formula, system, functional, remark, N height above the topmost atoms of the clean surface [Å], N–Al NN distance [Å], N–Ni NN distance [Å], distance between N and its nearest N neighbour in the adsorbed layer [Å], q_Bader(N) [e]
subsurface nitrogen occupying an interstitial position in Al-terminated NiAl(100), "N coverage 10.6 atoms/nm² (7 per cell), most weakly bound atom at its most stable subsurface site within 2.15 Å of the surface, the rest staying adsorbed", rev-vdW-DF2, "metastable, as a structure with another adatom moved lies lower", -1.22, 1.83, 2.03, 2.82, -1.65